Relaxed structures from a DFT study of the reaction Si2Cl6* → SiCl2SiCl3* + Cl* on Ni-terminated δ-Ni2Si(100) (axes b < a < c) precovered with 1.9 CH2CHCH2 per nm²

They can include metastable forms and reference structures, such as a clean host or a free molecule. Learned potentials proposed many of the starting structures, and made any amorphous part.

A slab (C6H10Ni48Si24), relaxed in rev-vdW-DF2 with the first 32 atoms held:
88
Lattice="10.2355 0 0 -0.551 10.2207 0 0 0 25" pbc="T T F"
Ni 0.311 1.679 6
Ni 7.85 4.234 6
Ni 5.154 6.789 6
Ni 2.457 9.344 6
Ni 4.737 0.949 6.646
Ni 2.041 3.504 6.646
Ni 9.58 6.059 6.646
Ni 6.883 8.614 6.646
Si 9.008 0.055 6.872
Si 6.311 2.61 6.872
Si 3.615 5.165 6.872
Si 0.918 7.72 6.872
Si 2.542 1.332 7.232
Si -0.155 3.887 7.232
Si 7.384 6.443 7.232
Si 4.687 8.998 7.232
Ni 8.507 2.226 7.459
Ni 5.81 4.782 7.459
Ni 3.114 7.337 7.459
Ni 0.417 9.892 7.459
Ni 6.777 0.401 8.104
Ni 4.081 2.956 8.104
Ni 1.384 5.511 8.104
Ni 8.923 8.067 8.104
Ni 0.762 2.154 8.508
Ni 8.3 4.709 8.508
Ni 5.604 7.264 8.508
Ni 2.907 9.819 8.508
Ni 9.268 0.329 9.154
Ni 6.571 2.884 9.154
Ni 3.874 5.439 9.154
Ni 1.178 7.994 9.154
Si 4.984 1.229 9.309
Si 2.293 3.773 9.345
Si 9.847 6.321 9.317
Si 7.142 8.885 9.318
Si 8.748 2.476 9.745
Si 6.052 5.036 9.784
Si 3.356 7.585 9.782
Si 0.652 10.147 9.753
Ni 2.764 1.578 9.937
Ni 0.077 4.125 9.944
Ni 7.639 6.701 9.916
Ni 4.933 9.263 9.904
Ni 4.469 3.436 10.512
Ni 1.838 5.927 10.515
Ni 7.214 0.889 10.611
Ni 9.389 8.535 10.613
Ni 5.229 6.861 11.037
Ni 0.252 1.63 11.095
Ni 7.888 4.188 11.086
Ni 2.428 9.367 11.066
Ni 4.701 0.903 11.523
Ni 9.537 6.029 11.535
Ni 1.981 3.44 11.581
Ni 6.887 8.622 11.552
Si 8.963 0.012 12.038
Si 6.233 2.579 12.015
Si 0.893 7.64 12.035
Ni 5.768 4.785 12.216
Si 7.372 6.439 12.244
Ni 3.121 7.282 12.211
Si 4.677 8.978 12.224
Si 2.504 1.284 12.26
Si -0.201 3.833 12.265
Si 3.518 5.055 12.288
Ni 0.386 9.832 12.537
Ni 8.433 2.169 12.579
Ni 4.055 2.888 12.837
Ni 1.321 5.474 12.842
Ni 6.692 0.371 12.995
Ni 8.922 8.001 12.999
C 0.468 9.549 14.549
C 8.133 1.953 14.599
H 1.385 8.971 14.723
C 6.822 1.371 14.822
H 1.083 0.356 14.928
H 8.996 1.367 14.934
H 5.995 2.089 14.895
H 8.205 3.013 14.873
C 9.458 8.872 14.852
C 6.495 0.011 14.988
H -0.141 6.799 14.999
C 9.244 7.485 14.953
H 8.62 9.523 15.113
H 6.702 9.485 15.236
H 4.928 9.98 15.297
H 8.321 7.123 15.411
